## gas-phase reaction Hf(CH3O)(MeCp)2(CH3) + cyclo[NHSiH2NHSiH2] → Hf(cyclo[NSiH2NHSiH2])(CH3O)(MeCp)2 + CH4, second reactant: a molecular model of a silazane ring of two Si; surface modeled: silicon nitride
transition-state theory with Eckart tunneling on PBE0-D3(BJ)//ωB97X-D3(BJ) results
remark: not checked against measurements; a structure keeps a stray imaginary mode
log10 k<sub>HPL</sub> at 100 °C (k in cm³/molecule/s): -24.2
log10 k<sub>HPL</sub> at 200 °C (k in cm³/molecule/s): -22.6
log10 k<sub>HPL</sub> at 300 °C (k in cm³/molecule/s): -21.6
log10 k<sub>HPL</sub> at 400 °C (k in cm³/molecule/s): -20.8